Formula	Symmetry	Case	Theory	Theoretical widest band gap in the vicinity of the Fermi level [eV]	Theoretical E_LUMO − E_HOMO [eV]
HP2-SiS2	P21/c	Ge substituting for Si (site 1 of 3), 1 in 12	HSE12s	3.773	3.773